Calculations on RuFe<sub>3</sub>Si<sub>4</sub> [Im-3m, No. 229] with WC (remark: doubtful: the average over energy may be far from the value at the Fermi level itself, and can even change the other way) yield a DOS near E<sub>F</sub> (about ±0.4 eV) of 0.361 states/eV per atom.
With r²SCAN+rVV10, we obtain for BaSr2FeO5 [Immm] a DOS near E<sub>F</sub> (about ±0.4 eV) of 0.308 states/eV per atom, a spin polarization near E<sub>F</sub> of -29.13 % and a maximum site-projected spin moment of 2.553 μ_B.
Calculations on AlGa3Sb2Bi2 [Fmm2] with r2SCAN meta-GGA yield a DOS near E<sub>F</sub> (about ±0.4 eV) of 0.040 states/eV per atom, a highest Γ-point phonon frequency of the simulation cell of 296.4 cm^-1 and a mixing enthalpy with respect to P-4m2 Ga<sub>2</sub>SbBi and P-4m2 Al<sub>2</sub>SbBi of 3.681 meV per atom.
Calculations on TaMgN<sub>2</sub> [R-3m, No. 166] with TM yield a DOS near E<sub>F</sub> (about ±0.4 eV) of 0.275 states/eV per atom.
With optB86b-vdW, we obtain for CrMo2Ir6Zn3 [Cmmm] a DOS near E<sub>F</sub> (about ±0.4 eV) of 0.588 states/eV per atom.
With r²SCAN-L, we obtain for La6As2Se3S [C2] a DOS near E<sub>F</sub> (about ±0.4 eV) of 0.505 states/eV per atom.
Calculations on Nb<sub>6</sub>CN<sub>5</sub> [R32, No. 155] with DFT (PBEsol) yield a DOS near E<sub>F</sub> (about ±0.4 eV) of 0.322 states/eV per atom, a Hill-averaged shear modulus G<sub>H</sub> of 202.7 GPa, a Hill Young's modulus E<sub>H</sub> of 504.5 GPa, a C<sub>11</sub> of 557.0 GPa, a C<sub>12</sub> of 242.7 GPa and a C<sub>13</sub> of 141.6 GPa.
Calculations on Ga<sub>4</sub>InMgS<sub>8</sub> [F-43m, No. 216] with HSE06 hybrid DFT yield a DOS near E<sub>F</sub> (about ±0.4 eV) of 0.163 states/eV per atom.
Calculations on InRh<sub>2</sub>Fe [R-3m, No. 166] with DFT (PBEsol) (remark: not the ground state) yield a DOS near E<sub>F</sub> (about ±0.4 eV) of 0.928 states/eV per atom, a highest Γ-point phonon frequency of the simulation cell of 218.6 cm^-1 and a maximum site-projected spin moment of 3.309 μ_B.
Calculations on CoFeCeP<sub>2</sub> [I-4m2, No. 119] with PBEsol+SOC yield a DOS near E<sub>F</sub> (about ±0.4 eV) of 1.638 states/eV per atom.
With DFT (PBEsol), we obtain for CrC4 [P4/mnc] a DOS near E<sub>F</sub> (about ±0.4 eV) of 0.366 states/eV per atom, a spin polarization near E<sub>F</sub> of 33.81 %, a highest Γ-point phonon frequency of the simulation cell of 1522 cm^-1 and a maximum site-projected spin moment of 2.286 μ_B.
Calculations on CuPSe [Pnma, No. 62] with vdW-DF3-opt2 yield a DOS near E<sub>F</sub> (about ±0.4 eV) of 0.205 states/eV per atom.
With DFT-LDA, we obtain for CaMgRh2N2 [P4/mmm] a DOS near E<sub>F</sub> (about ±0.4 eV) of 0.501 states/eV per atom and a highest Γ-point phonon frequency of the simulation cell of 856.4 cm^-1.
Calculations on ZnRu<sub>3</sub>Si<sub>2</sub> [P4/mmm, No. 123] with OFR2 yield a DOS near E<sub>F</sub> (about ±0.4 eV) of 0.563 states/eV per atom.
Calculations on Ru4TiO8 [C2/m] with OFR2 yield a DOS near E<sub>F</sub> (about ±0.4 eV) of 0.550 states/eV per atom.
Calculations on NbTaHfC<sub>3</sub> [P-3m1, No. 164] with DFT (PBEsol) yield a DOS near E<sub>F</sub> (about ±0.4 eV) of 0.301 states/eV per atom, a Hill-averaged shear modulus G<sub>H</sub> of 223.1 GPa, a Hill Young's modulus E<sub>H</sub> of 537.7 GPa, a C<sub>11</sub> of 591.3 GPa, a C<sub>12</sub> of 141.1 GPa and a C<sub>13</sub> of 180.2 GPa.